free-standing Hf0.5Zr0.5O2 slab (parent phase: polar orthorhombic Pca21, orientation: (001), cation layers: 6), polar axis c, Hf and Zr in alternate planes, 1×2 cell, with 3 × (F⁻ added on the positive face and O replaced by F on the negative face) per 53 Å² cell
functional: r2SCAN on r2SCAN+rVV10 geometries
remark: not checked against measurements; includes the effect of the field from its faces' net charge; it may have no barrier to the lower form; only metastable
excess energy normalised to surface area, averaged over both sides, taking the crystal and free HF and H2O at 0 K as zero: 0.453 J m-2
total energy referenced to the monoclinic (P21/c) bulk crystal and isolated HF and H2O at T = 0 K: 180.1 meV per cation

amorphous SiO2 surface bearing 4.1 OH groups per nm², reaction O-H* + MoCl5 → O-MoCl4* + HCl at a full inhibitor layer of bis(dimethylamino)dimethylsilane (bound by SiMe2(NMe2)2 + H* → SiC4H12N* + C2H7N; 2.1 per nm²), 1.45 nm² cell, gas at 10 Pa
functional: transition-state theory on rev-vdW-DF2//r2SCAN+rVV10
remark: not checked against measurements; one patch of a glass that a learned potential made; the slab has a lower form; with estimated vibrations
Arrhenius parameter Ea for the rate constant from the adsorbed state at 400 °C: 1.26 eV
log10 of the surface reaction rate constant relative to the adsorbed state, k in s⁻¹, T = 400 °C: 3.8
log10 kr (reverse reaction, kr in s⁻¹) at 400 °C: 10.5
log10 of the reactive sticking probability at 400 °C: -8.3

interlayer of oxygen (2.8 atoms/nm²) sandwiched between two (0001) surfaces of C40-type VSi2, listed from the bottom up, close-packed rows parallel
functional: DFT (r2SCAN)
remark: an idealized interface
mean Bader partial charge of O in the interlayer: -1.68 e
minimum O-Si distance: 1.70 Å
minimum O-V distance: 1.98 Å

Mo(110) surface, no adsorbates or surface termination groups, reaction MoOCl4 → MoOCl3* + Cl* (dissociative adsorption), 1.12 nm² cell
functional: r2SCAN+rVV10
remark: this method missed its lab check on barriers; no saddle was found
energy barrier measured from the start of the path: 0.00 eV